Computed values

| Formula | Space group | System | Functional | Remark | Result |
|---|---|---|---|---|---|
| α-quartz silica | - | nearest-neighbor Ge$_{Si}$–N$_{O}$ pair, in its lowest form at each charge | DD-r2SCAN | not checked against measurements | relaxation volume (charge +1, Fermi level at the valence band top) 4.5 Å³; relaxation volume (charge +1, Fermi level at the conduction band bottom) 25.1 Å³ |
| amorphous In-Ga-Zn oxide (In:Ga:Zn = 2:1:3) | - | O atom (neighbours Ga at 1.91 Å (which has 5 O), Zn at 2.07 Å (4 O), Zn at 2.08 Å (5 O), In at 2.31 Å (6 O), In at 2.43 Å (6 O)), defect-free, quenched sample 6, rearranged to a lower form, 1 eV broadening, energy scale calibrated to ZnO's measured peak | LAK with a full core hole on r2SCAN geometries | such values missed their lab check; a learned potential made the glass | onset of the O K-edge absorption (where the cross-section reaches 0.25 Mb) 531.78 eV; centroid of the O K-edge absorption (over 528 to 548 eV) 538.83 eV; peak energy of the O K-edge absorption (1st of 4 peaks) 533.2 eV; peak energy of the O K-edge absorption (2nd of 4 peaks) 536.1 eV; peak energy of the O K-edge absorption (3rd of 4 peaks) 538.1 eV; peak energy of the O K-edge absorption (4th of 4 peaks) 541.1 eV |
| short-circuited Mo(110)/wurtzite Al$_{0.67}$Sc$_{0.33}$N(0001)/Mo(110) capacitor | - | 8 cation planes thick, ordered alloy with zigzag chains of the rarer cation, bcc Mo strained to fit the film, abrupt single-domain model, with Al in place of the metal of the electrode's first plane at its top interface, at the top electrode | LDA on r2SCAN+rVV10 geometries | the same calculation in r2SCAN+rVV10 missed its lab check; an electrode reconstructed; includes any change in the interface's bonding | change in the electron barrier on polarization switching (pointing away from the electrode minus toward it) -0.55 eV |
| Ge-doped BP (F-43m, 3.12% of B sites substituted, 1.3×10²¹ cm⁻³) | - | periodic array of neutral dopants, at the undoped r2SCAN lattice, no spin-orbit coupling | LAK on r2SCAN geometries | not checked against measurements | computed band gap of the undoped host 1.768 eV |
| interstitial hydrogen in amorphous indium gallium zinc oxide (In:Ga:Zn = 1:2:1) | - | 171-atom sample no. 8 | DD-PBE0 | a learned potential made the glass; the activation energy is too high, to judge by measurements | long-range migration barrier from the deepest site (charge +1) 1.52 eV |
| the reaction SiH3Cl* → SiH2Cl* + H* on Si-terminated NbSi2(10-12) precovered with 6.5 Br per nm² | - | 1.53 nm² cell | RPBE//rev-vdW-DF2 | the surface itself rearranges; the layer rearranges into a higher form than its reference, and a lower one may exist; getting through the layer probably has a higher barrier | reverse activation barrier from the separately adsorbed products 0.71 eV; energy of the transition state relative to the gas-phase reactant 1.59 eV |
| monoclinic hafnium oxide | - | nearest-neighbor C$_{O}$–Si$_{Hf}$ pair, on the O site with 4 Hf neighbours at a mean 2.20 Å, net spin 1 μB at charge +1 and 0 μB at charge 0 | DD-r2SCAN | it has rearranged away from the named sites; one charge is never the lowest (negative U) | mass-weighted displacement ΔQ between the charge states (+1/0) 2.82 amu^½ Å; largest displacement of an atom between the charge states (+1/0) 0.16 Å |
| amorphous In-Ga-Zn oxide (In:Ga:Zn = 1:3:6) | - | O atom (bonded to 1 In, 1 Ga and 1 Zn; 3.16 Å from the defect) at an O vacancy (charge 0; the missing O was bonded to 4 Zn; nearest metals Zn at 1.6 Å, Zn at 1.8 Å, Zn at 1.9 Å, Zn at 2.6 Å and Ga at 3.5 Å) | r2SCAN meta-GGA | not checked against measurements; a learned potential made the glass; with the core hole its sign may differ | initial-state O 1s binding-energy shift (relative to its element's mean in the defect-free film) 0.15 eV; initial-state O 1s binding-energy shift (relative to the same atom without the defect) 0.10 eV |
| the reaction Rh(cyclo[CH2CH2CHCHCH2CHCHCH])(EtCp)* → Rh(EtCp)* + cyclo[CH2CH2CHCHCH2CHCHCH]* on Rh(100) | - | - | harmonic transition-state theory on rev-vdW-DF2 | this method missed its lab check on barriers; close to its periodic image, so may depend on the cell's size; the barrier may be far too high, as the path may not begin at the reactant's lowest pose; the path may not begin at the reactant's pose; DFT didn't follow the whole path; the saddle is mainly another motion than the bond's breaking | log10 of the backward rate constant in s⁻¹ (300 °C, per site at unit coverages) 2.2 |
| α-Al2O3 | R-3c | Ta on Al's site, charge -1, spin 3/2, about C3 symmetry, nucleus: Al with 6 O at 1.87 to 1.99 Å, 2.69 Å from the atom with the most spin | PBEsol on HSE06 geometries | the isotropic part lacks core polarization | isotropic ²⁷Al hyperfine coupling a 0.17 MHz; axial ²⁷Al hyperfine coupling b (A∥ = a + 2b) 1.19 MHz |
| bare In0.5Ga0.5As(110) | - | etch step Cl2(g) → Cl (on 1 As) + Cl (on 1 Ga) (Cl2 breaking its Cl-Cl bond), 1.46 nm² cell | r2SCAN+rVV10 | the alloy is an ordered stand-in | Cl-Cl distance at the transition state (a bond that the reaction breaks) 2.41 Å |
| TiAlN$_2$ (titanium aluminum nitride) | I4$_1$/amd, tetragonal | interstitial bromine diffusion, at rest Br takes a site of N and pushes that atom out, in the fastest direction, within the (001) plane, under 1 bar of Br2, as if the solution stayed dilute and no compound formed | r2SCAN+rVV10 + harmonic transition-state theory on rescaled r2SCAN geometries and vibrations | not checked against measurements; the small cell strains the interstitial, raising its energy; the small cell strains the saddle, raising its energy; one saddle of the network is mostly a move of host atoms, with an assumed prefactor; a lower path may have been missed | log10 of the permeability in atoms/(m s) (100 °C) -173.6; log10 of the permeability in atoms/(m s) (400 °C) -88.9; log10 of the permeability in atoms/(m s) (800 °C) -49.6 |
| Pca2₁ Hf$_{0.25}$Zr$_{0.75}$O$_2$ with 12.5% Al on cation sites, compensated by vacancies on 3.12% of O sites | - | stress-free, one quasi-random Zr21Hf7Al4O62 cell | r2SCAN+rVV10 | a more distorted form of the stress-free polar phase is lower | mean Bader charge of Al 2.59 e; mean Bader charge of Zr 2.68 e; mean Bader charge of Hf 2.72 e; mean Bader charge of O -1.38 e |
| Ce-alloyed polar Pca2₁ Hf$_{0.5}$Zr$_{0.5}$O$_2$ with Ce on 12.5% of cation sites | - | (111) film at 0% biaxial strain, one quasi-random Hf14Zr14Ce4O64 cell, uniform polarization reversal with the polar and spacer layers swapping roles | DFT-LDA | not checked against measurements | switching barrier 30.1 meV per formula unit; energy of the reversed state relative to the start, with the dopants left in place 5.1 meV per formula unit; spontaneous polarization (half the charge switched along c) 49.4 μC/cm² |
| Ga- and P-codoped o-Hf$_{0.5}$Zr$_{0.5}$O$_2$ (Pca2₁), Ga at 3.12% and P at 3.12% of the cation sublattice | - | stress-free, one quasi-random Hf15Zr15GaPO64 cell, lowest unconstrained path found for polarization reversal in 32 formula units | HSE06 on r2SCAN+rVV10 geometries | not checked against measurements | switching barrier 24.9 meV per formula unit |
| the reaction MoOCl4* + SiCl3* → MoOCl3* + SiCl4* on Si-terminated Mo5Si3(110) | - | - | rev-vdW-DF2 | the barrier may be too low, as DFT didn't follow the whole path; a much lower path may exist | Mo-Cl distance in the transition state (breaking bond) 2.95 Å; Cl-Si distance in the transition state (forming bond) 2.94 Å; magnitude of the transition state's imaginary frequency (rigid slab) 50 cm-1; net Bader charge on the adsorbate in the transition state -2.76 e; zero-point correction to the forward barrier -0.02 eV |
| P42/nmc HfO$_2$ containing 3.12 cation% Al, 3.12 cation% Sc and compensating vacancies on 1.56% of O sites | - | stress-free, one quasi-random Hf30AlScO63 cell | DFT-LDA | the same calculation in r2SCAN+rVV10 missed its lab check; the tetragonal cell is distorted, and is tetragonal only on average | mean static permittivity (at fixed strain) 31.9; lowest principal static permittivity (at fixed strain) 20.6; middle principal static permittivity (at fixed strain) 33.3; highest principal static permittivity (at fixed strain) 41.7 |
| a-InGaO (In:Ga = 1:2) | - | O atom (bonded to 1 In and 2 Ga; 3.92 Å from the defect) at interstitial H (charge +1; as a hydroxyl; nearest metals Ga at 2.4 Å, In at 2.8 Å, Ga at 2.8 Å, In at 3.0 Å and Ga at 3.1 Å) | HSE06 on r2SCAN geometries | such values missed their lab check; a learned potential made the glass | quadrupole coupling C_Q of ¹⁷O 4.86 MHz |
| reaction Ru(CH2CHCH2)2(cod)* + O* → Ru(cyclo[CCH2CH2CHCHCH2CH2CH])(CH2CHCH2)2* + OH* on Ru(0001) precovered with 7.5 O per nm² | - | 1.59 nm² cell, cod: 1,5-cyclooctadiene | RPBE//rev-vdW-DF2 | the barrier may be too high, as the path starts above the reactants' lowest state; the clean surface's cell may differ in width | energy of the transition state less that on the clean surface, both relative to the gas 1.35 eV |
| carbon | Fd$\bar{3}$m, cubic | nearest-neighbor Ge$_{C}$–v$_{C}$ pair, charge -1, spin 1/2, about C2h symmetry, nucleus: C with 3 C at 1.50 to 1.53 Å and 1 Ge at 2.02 Å, with the most spin, mean of 4 alike | r2SCAN on HSE06 geometries | in a test radical the isotropic part was over 25% off the all-electron value | isotropic ¹³C hyperfine coupling a 83.6 MHz; axial ¹³C hyperfine coupling b (A∥ = a + 2b) 21.5 MHz |
| amorphous In-Ga-Zn oxide (In:Ga:Zn = 10:1:1) | - | O atom (bonded to 3 In and 1 Ga; 3.46 Å from the defect) at an O vacancy (charge 0; the missing O was bonded to 2 Ga and 1 Zn; nearest metals Ga at 1.5 Å, Ga at 1.7 Å, Zn at 2.1 Å, Ga at 3.2 Å and In at 3.5 Å) | HSE06 on r2SCAN geometries | such values missed their lab check; a learned potential made the glass; it may ionize in a larger cell | quadrupole coupling C_Q of ¹⁷O 3.67 MHz |
| HfN | Fm-3m | Nb migration by the interstitial mechanism | PBEsol on r2SCAN geometries | not checked against measurements | migration barrier (in all three dimensions) 1.42 eV; solution energy at the highest saddle (against bulk Nb) 12.73 eV |
| Ti(NMe2)4 adsorbed on hydroxylated rutile SnO2(110), with 4.7 terminal OH and 4.7 bridging OH per nm² | - | coverage 0.78 per nm², reacted: TiC8H25N4 (with H from the surface, on O) | HSE06-D3//r2SCAN+rVV10 | not checked against measurements; depends on the slab's thickness; other products may be lower | reactive adsorption energy from the gas (negative if exothermic) -1.73 eV |
| germanium-I | - | Cr$_{i}$ center, charge +1, 5 unpaired electrons | DFT (PBEsol) | - | distance from Cr to Ge (the 4 nearest Ge) 2.58 Å; distance from Cr to Ge (the 5th to 10th nearest Ge) 2.87 Å |